Calculated properties

According to HSE06 on r2SCAN geometries, an O atom (bonded to 1 In, 1 Ga and 1 Zn; 2.99 Å from the defect) at interstitial H (charge -1; as a hydroxyl; nearest metals Ga at 2.4 Å, In at 2.6 Å, In at 2.8 Å, Ga at 2.8 Å and In at 2.8 Å) in low-density non-crystalline InGaZnO4 (mass density 5.53 g/cm³) (remark: such values missed their lab check; a learned potential made the glass; the structure isn't a minimum in HSE06; metals trap two of the electrons, and in HSE06 such forms are almost never as stable as charge +1; includes a lasting rearrangement of the glass) has a ¹⁷O C_Q of 5.08 MHz. At the r2SCAN with semicore states level, an O atom (bonded to 1 In and 2 Ga at 1.85 to 2.17 Å) in amorphous multicomponent oxide with In, Ga and Zn cations in a mole ratio of 5:1:6 (pristine, quenched model 2) (remark: such values missed their lab check; a learned potential made the glass) shows a ¹⁷O C_Q of 3.56 MHz. According to LAK on r2SCAN geometries, an O atom (bonded to 2 In and 2 Zn at 1.96 to 2.46 Å) in a-In-Zn-O (cation ratio In:Zn = 1:2) (pristine, quenched model 2) (remark: such values missed their lab check; a learned potential made the glass) has a ¹⁷O C_Q of 3.24 MHz. At the LAK on r2SCAN geometries level, an O atom (bonded to 1 In, 1 Ga and 1 Zn at 1.79 to 2.03 Å) in amorphous multicomponent oxide with In, Ga and Zn cations in a mole ratio of 4:2:3 (pristine, quenched model 4) (remark: such values missed their lab check; a learned potential made the glass) shows a ¹⁷O C_Q of 3.23 MHz. At the r2SCAN meta-GGA level, an O atom (bonded to 3 In and 1 Zn; 3.50 Å from the defect) at interstitial H (charge -1; as H on metal; nearest metals In at 1.8 Å, In at 2.7 Å, In at 2.7 Å, In at 3.1 Å and In at 3.1 Å) in amorphous In-Ga-Zn oxide (In:Ga:Zn = 10:1:1) (remark: such values missed their lab check; a learned potential made the glass; usually not the lowest form at this charge) shows a ¹⁷O C_Q of -2.10 MHz and a η (EFG) of 0.54. According to r2SCAN meta-GGA, an O atom (bonded to 3 In; 3.55 Å from the defect) at an O vacancy (charge 0; the missing O was bonded to 3 In and 1 Zn; nearest metals In at 1.7 Å, In at 1.9 Å, Zn at 2.2 Å, In at 2.7 Å and In at 3.5 Å) in amorphous multicomponent oxide with In, Ga and Zn cations in a mole ratio of 5:1:3 (remark: such values missed their lab check; a learned potential made the glass) has a ¹⁷O C_Q of 4.20 MHz and a η (EFG) of 0.47. At the r2SCAN meta-GGA level, an O atom (bonded to 1 In, 1 Ga and 2 Zn at 1.88 to 2.15 Å) in amorphous In-Ga-Zn oxide (In:Ga:Zn = 2:1:1) (defect-free, quenched sample 7) (remark: such values missed their lab check; a learned potential made the glass) shows a ¹⁷O C_Q of -2.63 MHz and a η (EFG) of 0.85. At the HSE06 on r2SCAN geometries level, an O atom (bonded to 2 In and 1 Ga; to 3 In and 1 Ga without the defect; 1.77 Å from the defect) at an O vacancy (charge +2; the missing O was bonded to 3 In and 1 Ga; nearest metals In at 2.1 Å, Ga at 2.1 Å, In at 2.4 Å, In at 2.7 Å and Ga at 3.1 Å) in a-In-Ga-O (cation ratio In:Ga = 2:1) (remark: such values missed their lab check; a learned potential made the glass) shows a ¹⁷O C_Q of 5.21 MHz. At the r2SCAN meta-GGA level, an O atom (bonded to 4 Zn at 1.94 to 2.17 Å) in a-In-Zn-O (cation ratio In:Zn = 1:3) (pristine, quenched model 3) (remark: such values missed their lab check; a learned potential made the glass) shows a ¹⁷O C_Q of 2.59 MHz and a η (EFG) of 0.33. At the r2SCAN with semicore states level, an O atom (bonded to 3 In and 1 Ga at 1.88 to 2.58 Å) in amorphous multicomponent oxide with In, Ga and Zn cations in a mole ratio of 4:1:1 (pristine, quenched model 3) (remark: such values missed their lab check; a learned potential made the glass) shows a ¹⁷O C_Q of -3.59 MHz. At the r2SCAN with semicore states level, an O atom (bonded to 3 In and 1 Zn at 1.91 to 2.27 Å) in amorphous multicomponent oxide with In, Ga and Zn cations in a mole ratio of 3:1:2 (pristine, quenched model 2) (remark: such values missed their lab check; a learned potential made the glass) shows a ¹⁷O C_Q of 2.42 MHz. According to HSE06 on r2SCAN geometries, an O atom (bonded to 4 Zn; 3.76 Å from the defect) at interstitial H (charge -1; as a hydroxyl; nearest metals Zn at 2.4 Å, Zn at 2.4 Å, Zn at 2.6 Å, Zn at 2.6 Å and Zn at 3.3 Å) in a-Ga-Zn-O (cation ratio Ga:Zn = 1:5) (remark: such values missed their lab check; a learned potential made the glass; it may ionize in a larger cell; metals trap two of the electrons, and in HSE06 such forms are almost never as stable as charge +1; includes a lasting rearrangement of the glass) has a ¹⁷O C_Q of -0.56 MHz.